Calculated properties

## freestanding (001)-oriented monoclinic HfO₂ (P21/c) thin film with a thickness of 6 cation layers, 2×1 cell, bare, doped with 1 Ti for Hf per 53 Å² cell, dopants in the second cation layer
PBEsol on r²SCAN+rVV10 geometries results
remark: not checked against measurements
dissolution energy of rutile TiO₂ with displaced host cations forming monoclinic HfO₂: 0.113 eV per Ti
E_vac offset change vs. undoped film (dopant-side face − far face): -0.02 eV

## freestanding (-111)-oriented monoclinic Hf₀.₅Zr₀.₅O₂ (P21/c) thin film with a thickness of 6 cation layers, Hf and Zr in alternate planes, bare, doped with 1 Ti for Hf per 44 Å² cell, dopants in the middle layers
one-shot HSE06 on r²SCAN+rVV10 orbitals and geometries results
remark: not checked against measurements
dissolution energy of rutile TiO₂ with displaced host cations forming monoclinic HfO₂: 0.405 eV per Ti